Formula  Symmetry  observed  Theory  Remark  Theoretical Eg^dir [eV]
CsErZnTe3  Cmcm, No. 63  band gap = 2.12 eV (approximate value)  r2SCANh  4f levels left out  2.28
spinel cobalt(II,III) oxide  -  -  HSE06+D3  D3 may have made this false  3.54